Simulation summary

With r2SCAN+rVV10, we obtain for one H2 molecule in Si32C16O48H32 supercell representing OSG (SiCOH) with one CH2 bridge per three oxygen bridges (at one cell's bottleneck, in a ring of 7 Si and 7 O atoms, centred 2.48 Å from the nearest atom of the undisturbed glass, closest contact H to O 2.25 Å) (remark: not checked against measurements; the glass is a bond-switching model) a barrier to permeation (highest point of the easiest path through the glass, relative to the free gas) of 0.11 eV, a barrier to diffusion (highest point of the easiest path through the glass, relative to the lowest site) of 0.23 eV and a zero-point correction to the barrier to permeation of 0.10 eV.